r2SCAN+rVV10 predicts that methoxo(methyl)bis(methylcyclopentadienyl)hafnium adsorbed on amorphous SiO2 with 4.1 Si-CH3 per nm² (1.45 nm² cell) (remark: one patch of a glass that a learned potential made; the slab may have a lower form) has a change in the surface-normal dipole moment per cell on adsorption, positive if its positive end is on the vacuum side of -0.29 e Å, a ΔE_ZPE of adsorption of 0.02 eV and an entropy of adsorption in the harmonic approximation at 250 °C and 1 bar of -201 J/(mol K).

transition-state theory on r2SCAN+rVV10 predicts that the reaction Hf(OtBu)4 → Hf(OtBu)3* + OtBu* (Hf(OtBu)4 = tetrakis(tert-butoxo)hafnium) at a full inhibitor layer of trimethoxy(propyl)silane (bound by Si(nPr)(OMe)3 → SiC6H15O3* + ½ H2; 1.9 per nm²) on clean Ru(0001) (1.57 nm² cell, gas at 10 Pa) (remark: not checked against measurements; from a constrained structure, not a true saddle; the inhibitors move aside, over an unknown barrier; with estimated vibrations) has a log10 of the prefactor of the reaction from the adsorbed state in s⁻¹ at 250 °C of 11.8 and a log10(k/s⁻¹) from the adsorbed state at 250 °C of -21.6.

B2GP-PLYP-D3(BJ)//ωB97X-D3(BJ) gives gaseous TeEt2 (name: diethyltellurium) (remark: not checked against measurements) a vertical IP of 7.60 eV and an adiabatic ionization energy of 7.56 eV.

rev-vdW-DF2 on r2SCAN+rVV10 geometries gives the reaction P-O + HCl → P-Cl + H-O of one molecule with one P-O bond in phosphosilicate glass (PSG) with P:Si = 1:8 (Si32P4O74 model) (at one 1.57 Å bond picked as typical, with the attacked P bonded to 4 O, and the leaving O to 1 P and 1 Si at an angle of 122° to the bond) (remark: barely checked against measurements; the glass is a bond-switching model; probably about 0.2 eV too low, to judge by coupled cluster on molecules) a transition-state energy relative to the gas-phase molecule and pristine glass of 2.00 eV and an energy barrier relative to the most stable pre-reaction complex at the bond of 2.44 eV.

transition-state theory on rev-vdW-DF2//r2SCAN+rVV10 gives the reaction Mo(CO)6 → Mo(CO)5* + CO (neutral ligand's displacement) on hydroxylated monoclinic HfO2(-111) surface with terminal and bridging OH densities of 2.3 and 2.3 nm⁻², respectively (1.31 nm² cell) (remark: not checked against measurements; the barrier may be largely the molecule's release from another site) a log10 of the gas-surface reaction rate in s⁻¹ per free site at a reactant gas pressure of 1 Torr and 100 °C of -7.7, a log10 of the gas-surface reaction rate in s⁻¹ per free site at a reactant gas pressure of 1 Torr and 200 °C of -6.0, a log10 of the gas-surface reaction rate in s⁻¹ per free site at a reactant gas pressure of 1 Torr and 300 °C of -4.9 and a log10 of the gas-surface reaction rate in s⁻¹ per free site at a reactant gas pressure of 1 Torr and 400 °C of -4.1.

B2GP-PLYP-D3(BJ)//ωB97X-D3(BJ) gives gaseous TiMeCl2 (name: dichloro(methyl)titanium) (remark: not checked against measurements) a vertical IP of 8.53 eV, an adiabatic ionization energy of 8.15 eV, a vertical electron affinity EA_v of 1.07 eV, an AEA of 1.47 eV and an E(neutral) − E(anion) at the anion's equilibrium geometry of 1.88 eV.

r2SCAN+rVV10 predicts that the etch step (*Si)SiCl3 + Cl(g) → *Si• + SiCl4(g) (Cl• breaking the last Si-Si back bond; once the site has reacted with 2 HCl) on Si(100)-(2×1), with one H on each dimer atom (1.18 nm² cell) (remark: without the halogen atom's spin-orbit coupling) has a ZPE correction to the reaction energy (separated reactants → separated products) of 0.01 eV.

transition-state theory on rev-vdW-DF2//r2SCAN+rVV10 gives the reaction Mo(CO)5* + H2 → Mo(CO)4(H2)* + CO on AlN(0001), with NH2 on three in four of the top Al atoms and NH3 on the rest, carrying the product of Mo(CO)6 → Mo(CO)5* + CO (1.00 nm² cell, gas at 10 Pa) (remark: not checked against measurements; a lower path may exist; the ligand could probably leave far faster unaided; the polar slab has an unscreened field; the saddle may be that of another motion) a log10 of the net turnover frequency in s⁻¹ at 150 °C, neglecting competing reactions of -9.4, a log10 of the net turnover frequency in s⁻¹ at 250 °C, neglecting competing reactions of -6.2, a log10 of the net turnover frequency in s⁻¹ at 350 °C, neglecting competing reactions of -4.0 and a log10 of the net turnover frequency in s⁻¹ at 450 °C, neglecting competing reactions of -2.5.

r2SCAN+rVV10//rev-vdW-DF2 gives the decomposition of chemisorbed or physisorbed HCN to surface-bound CH and N on Al/Ni-terminated NiAl(110) (remark: the same calculation in rev-vdW-DF2 missed its lab check) an Ea from the adsorbed reactant of 1.45 eV and a transition-state energy relative to the gas-phase reactant of -0.08 eV.

ωB97M-V/C-PCM//B3LYP-D4 gives the aqueous cleavage of the Si-H bond of SiH(SiH3)2-H (a cluster model of silicon) by F⁻ with NH4⁺ (3 further explicit waters, etchant at 1 mol/L, its parts already together, associative path) (remark: this method missed its lab check) an overall free-energy barrier ΔG‡ (25 °C, largest climb from the reactants or any earlier minimum) of 103.8 kJ/mol and a log10 of the Eyring rate constant per bond (s⁻¹) at 25 °C and 1 M preassociated etchant of -5.4.

ωB97X-D3(BJ) gives gaseous GeH2Br⁻ (singlet, anion of: bromogermyl radical) a Hirshfeld charge on Ge of -0.24 e, a charge on each hydrogen atom by Hirshfeld partitioning of -0.16 e and a Hirshfeld charge on Br of -0.44 e.

r2SCAN+rVV10 gives the reaction Si-CH3 + HF → Si-F + CH4 of one molecule with one Si-CH3 bond in porous organosilicate glass (SiCOH) with two methyl groups to three Si (modelled as Si27C18O45H54) (at one 1.84 Å bond picked for a low transition state, with the attacked Si bonded to O at 1.62, O at 1.62, O at 1.63 and C at 1.84 Å, and the leaving C to H at 1.09, H at 1.10, H at 1.10 and Si at 1.84 Å at angles of 110°, 111° and 111° to the bond) (remark: not checked against measurements; the glass is a bond-switching model) an encounter complex energy relative to the infinitely separated molecule and glass of -0.47 eV.

r2SCAN+rVV10 predicts that wurtzite-type ZnO with calcium substituted on 8.33% of the cation sites ((0001) film at -2% biaxial strain, one quasi-random Zn44Ca4O48 cell) has a Zn effective coordination number of 4.0, an average bond length of Zn of 1.959 Å, a Ca effective coordination number of 4.0, an average bond length of Ca of 2.183 Å, an O effective coordination number of 3.9 and an average bond length of O of 1.968 Å.

rev-vdW-DF2 gives Al(CH3)3Cl(a) → Al(CH3)2Cl(a) + CH3(a), θ-CuAl2(001), Al termination (remark: the saddle has no imaginary mode on a rigid slab; an earlier saddle may be higher) a length of the breaking Al-C bond in the transition state of 2.80 Å, a net Bader charge of the adsorbate at the transition state of -1.02 e and a zero-point energy correction to the forward activation energy of 0.01 eV.

rev-vdW-DF2 predicts that coherently strained Co on Au(100) (remark: the same calculation in r2SCAN+rVV10 missed its lab check on wetting) has an energy cost per film atom of growing monolayer 1 from strain-free bulk metal (negative when wetting is favoured) of 1.34 eV, a formation energy per atom of monolayer 2 relative to the unstrained bulk metal of -0.19 eV, a formation energy per atom of monolayer 3 relative to the unstrained bulk metal of 0.23 eV, a formation energy of the first monolayer per unit area, from the bulk metal and the bare substrate of 2.52 J/m^2, a binding energy per atom of the first monolayer relative to free atoms (positive = bound) of 3.83 eV and a ΔE_bury per atom (first ML beneath one substrate layer) of -0.81 eV.

scalar-relativistic LDA gives an isolated pair of neutral K and Kr atoms (lowest electronic state found, relative to the separate atoms) (remark: not checked against measurements) an E_int at R = 3.25 Å of -0.009 eV and an E_int at R = 3.5 Å of -0.033 eV.

rev-vdW-DF2 gives the reaction SiH3Br* → SiH3* + Br* on Si-terminated tetragonal WSi2(112) (remark: this method missed its lab check) an Ea from the adsorbed reactant of 0.18 eV and a transition-state energy relative to the gas-phase reactant of -0.21 eV.

RPBE//rev-vdW-DF2 gives the decomposition of chemisorbed or physisorbed AlFI to surface-bound AlI and F on Al/Ir-terminated IrAl(110) an Ea from the adsorbed reactant of 1.01 eV.

ωB97M-V//ωB97X-D3(BJ) predicts that the gas-phase protolysis Ru(EtCp)2 + N2H4 → Ru(NH2NH)(EtCp) + EtCpH (EtCpH: 1-ethylcyclopentadiene) has an Eckart tunneling correction factor for the highest transition state at 100 °C of 1, an Eckart tunneling correction factor for the highest transition state at 200 °C of 1, an Eckart tunneling correction factor for the highest transition state at 300 °C of 1 and an Eckart tunneling correction factor for the highest transition state at 400 °C of 1.

r2SCAN+rVV10 predicts that lone Ru adatom on a suspended 1H-MoS2 sheet, one layer thick, with a 21.8° tilt boundary of pentagons and heptagons with Mo-Mo bonds (remark: not checked against measurements; assumes that the spin changes freely; leaving the opening costs more) has a barrier to cross the sheet from its landing position of 1.18 eV.

r2SCAN meta-GGA predicts that N-doped amorphous In-Zn-O (one N_O, In:Zn = 1:2) (charge 0, with N bonded to Zn at 1.92 Å, Zn at 2.01 Å, Zn at 2.14 Å, In at 2.26 Å) (remark: a learned potential made the glass) has a QTAIM charge of that N atom of -1.19 e.

r2SCAN+rVV10//PBE0-D3(BJ) gives the gas-phase reaction W((CH3)3CN)2(N(CH3)2)2 → WH((CH3)3CN)2(N(CH3)2) + CH3NCH2 (remark: not checked against measurements) a heat of reaction, ΔH, at 298 K of 165.9 kJ/mol.

r2SCAN+rVV10 predicts that SiH4/TiN(111) (Ti-terminated, clean) (coverage 1.08 per nm², reacted: split into SiH2 (on Ti) and 2 × H (on Ti), 2 Si-H bonds opened) (remark: this method missed its lab check; the slab's magnetism is unchecked; the slab's magnetism is probably much exaggerated) has a reactive adsorption energy relative to the gas-phase molecule (negative = exothermic) of -4.63 eV.

r2SCAN meta-GGA gives a Zn atom (bonded to 4 O; 3.97 Å from the defect) at interstitial H (charge -1; as H on metal; nearest metals Zn at 1.7 Å, In at 1.9 Å, Zn at 2.9 Å, In at 2.9 Å and In at 3.4 Å) in amorphous InGaZnO4 of low density (5.53 g/cm³) (remark: not checked against measurements; a learned potential made the glass; usually not the lowest form at this charge; without the cell's charged background, about 0.2 eV higher per unit of positive charge; with the core hole its sign may differ) an initial-state Zn 1s binding energy relative to the average for zinc in the defect-free film of 0.00 eV and an initial-state Zn 1s core-level binding energy shift relative to the same atom in the defect-free structure of -0.22 eV.

BEEF-vdW on rescaled rev-vdW-DF2 geometries gives H migration toward the interior of NiSi at its Ni/Si-terminated (111) facet (axes b < a < c, 1.3 H atoms/nm², from its most stable site up to 2.15 Å deep to that 2.15 to 4.3 Å deep) (remark: not checked against measurements) an overall energy barrier without zero-point correction of 0.40 eV.

r2SCAN-D4/SMD//B3LYP-D4 with 12 explicit outer waters gives the dissociation equilibrium [Pb(NH3)(H2O)5]²⁺ ⇄ H⁺ + [Pb(NH3)(OH)(H2O)2]⁺ + 2 H2O in aqueous medium (remark: the same calculation in ωB97M-V/SMD missed its lab check; the method's mean absolute error on like measurements is 2.6 log units) an acid dissociation constant (pKa) at 25 °C of 5.0.

r2SCAN+rVV10 with PBEsol's Born charges and ε∞ gives TiO2 (anatase) with mixed substitutional and interstitial Be doping (1 in place of Ti and 1 interstitial per 8 f.u.) (lowest arrangement found, stress-free, space group P1, the ideal anatase cell's axes a ≤ b, single domain at 0 K and fixed strain) (remark: this method missed its lab check; the cell is polar, so this may be a frozen ferroelectric's response) a secant permittivity along b between ±1 MV/cm of 54.9, a b-axis induced polarization at E = 1 MV/cm (stiffer bias polarity) of 4.54 μC cm⁻², an energy storage density at 1 MV/cm along b, in the stiffer direction of 2.23 J/cm³, a field-induced polarization at 1 MV/cm along b in the softer sense of 5.00 μC cm⁻² and an energy storage density at 1 MV/cm along b, in the softer direction of 2.55 J/cm³.

scalar-relativistic PBE0 predicts that the isolated neutral P–Mn diatomic system (lowest electronic state found, head-on collision, by centre-of-mass energy) (remark: not checked against measurements) has a r_min at 1000 eV of 0.457 Å and a r_min at 3000 eV of 0.3014 Å.

DFT (PBEsol) gives Cl on La's site in Al2La [Fd-3m] (remark: not checked against measurements) a formation energy relative to the most stable Cl site in the extreme Al-rich limit, where a native defect has zero formation energy of 0.00 eV, a formation energy relative to the most stable Cl site in the extreme La-rich limit, where a native defect has zero formation energy of 1.58 eV and a relative formation energy of Cl (most stable site = 0) at chemical potentials midway between the two limits of 0.00 eV.

r2SCAN+rVV10 predicts that Hf0.5Zr0.5O2:Ti (6.25 cat%) in the monoclinic P21/c phase (clamped to the polar phase's (111) plane at 0% biaxial strain, in its own lowest orientation, one quasi-random Hf15Zr15Ti2O64 cell) (remark: the monoclinic phase is strongly distorted) has a mass density ρ of 7.663 g cm⁻³ and an effective polar vibrational mode frequency of 286 cm⁻¹.

harmonic transition-state theory on rev-vdW-DF2 gives the reaction H2O* + Cl* → HCl* + OH* on Si-terminated PtSi(011) (axes b < a < c) (remark: this method missed its lab check on barriers; a lower minimum lies just before the saddle) a log10 of the forward rate constant in s⁻¹ at 200 °C, per site at unit coverages of 10.3, a log10 of the forward rate constant in s⁻¹ at 300 °C, per site at unit coverages of 10.6 and a log10 of the forward rate constant in s⁻¹ at 400 °C, per site at unit coverages of 10.9.

r2SCAN meta-GGA predicts that a Zn-for-La substitution in hexagonal La2O3 (net spin 3 μB at charge +2 and 2 μB at charge +1) (remark: the same atoms are lower as another defect; the spin is unsure; one charge would lose its carrier to a band; the host also self-traps holes; such energies were too low in their lab check) has an E_abs for hole photoemission to the valence band from q = +2 (vertical) of 0.63 eV.